We ran DFT-r2SCAN on MgHgSe₂ (No. 122) and found that its crystal density is 5.71 g/cm3, its decomposition energy ΔE_d (compound minus competing phases) is 17 meV per atom and its cohesive energy of the solid is 2.66 eV atom⁻¹.
We ran DFT-r2SCAN on Cu₁₆Ga₁₅CrSe₂₄S₈ (No. 1) and found that its crystal density is 5.28 g/cm3, its decomposition energy ΔE_d (compound minus competing phases) is 19 meV per atom and its cohesive energy of the solid is 3.61 eV atom⁻¹.
When Zn2SnSiP4 (I-4) is calculated with DFT-r2SCAN, the crystal density is 4.03 g/cm3, the decomposition energy ΔE_d (compound minus competing phases) is 9 meV per atom and the cohesive energy of the solid is 3.38 eV atom⁻¹.
We ran r2SCAN+rVV10 on K2Th2Se5 (Cmcm) and found that its crystal density is 5.34 g/cm3, its decomposition energy ΔE_d (compound minus competing phases) is 50 meV per atom and its cohesive energy of the solid is 4.98 eV atom⁻¹.
When Y₃GaTe₂ (No. 12) is calculated with r2SCAN+rVV10, the crystal density is 5.80 g/cm3, the decomposition energy ΔE_d (compound minus competing phases) is 15 meV per atom, the cohesive energy of the solid is 4.85 eV atom⁻¹ and the DOS at the Fermi level is 0.22 per eV per atom.
When BaCu₂Te₂ (No. 62) is calculated with DFT-r2SCAN, the crystal density is 6.67 g/cm3, the decomposition energy ΔE_d (compound minus competing phases) is 28 meV per atom and the cohesive energy of the solid is 3.74 eV atom⁻¹.
We ran DFT-r2SCAN on Ni2In-type MnNiGe and found that its crystal density is 7.89 g/cm3, its decomposition energy ΔE_d (compound minus competing phases) is 39 meV per atom, its cohesive energy of the solid is 4.21 eV atom⁻¹ and its DOS at the Fermi level is 0.31 per eV per atom.
When CdBeTe₂ (No. 122) is calculated with r2SCAN+rVV10, the crystal density is 5.61 g/cm3, the decomposition energy ΔE_d (compound minus competing phases) is 17 meV per atom and the cohesive energy of the solid is 3.01 eV atom⁻¹.
When zinc-blende CdS (No. 216) is calculated with r2SCAN+rVV10, the crystal density is 4.79 g/cm3 and the cohesive energy of the solid is 2.99 eV atom⁻¹. As measured, CdS (F-43m) has a density of 4.82 g/cm³ (cubic). As measured, CdS (P63mc) has a cohesive energy of 132 kcal/mol.
We ran DFT-r2SCAN on HfZn (No. 221) and found that its crystal density is 11.52 g/cm3, its decomposition energy ΔE_d (compound minus competing phases) is 6 meV per atom, its cohesive energy of the solid is 4.19 eV atom⁻¹ and its DOS at the Fermi level is 0.23 per eV per atom.
We ran DFT-r2SCAN on Pt₅Si₂ (No. 123) and found that its crystal density is 16.37 g/cm3, its cohesive energy of the solid is 5.90 eV atom⁻¹ and its DOS at the Fermi level is 0.12 per eV per atom.
We ran DFT-r2SCAN on HgZnS₂ (No. 122) and found that its crystal density is 6.09 g/cm3, its decomposition energy ΔE_d (compound minus competing phases) is 22 meV per atom and its cohesive energy of the solid is 2.55 eV atom⁻¹.
We ran r2SCANh on Mg16Ti7SiO32 (C2) and found that its crystal density is 3.57 g/cm3 and its decomposition energy ΔE_d (compound minus competing phases) is 22 meV per atom.
We ran r2SCAN+rVV10 on In₄HfSe₈ (No. 160) and found that its crystal density is 6.12 g/cm3, its decomposition energy ΔE_d (compound minus competing phases) is 24 meV per atom and its cohesive energy of the solid is 3.84 eV atom⁻¹.
We ran r2SCAN+rVV10 on Ra11Bi10 (Immm) and found that its crystal density is 8.12 g/cm3, its decomposition energy ΔE_d (compound minus competing phases) is -1 meV per atom, its cohesive energy of the solid is 3.11 eV atom⁻¹ and its DOS at the Fermi level is 0.06 per eV per atom.
When Li4Ni5Co3O16 (Cm) is calculated with r2SCAN+U, the crystal density is 4.94 g/cm3 and the decomposition energy ΔE_d (compound minus competing phases) is 67 meV per atom.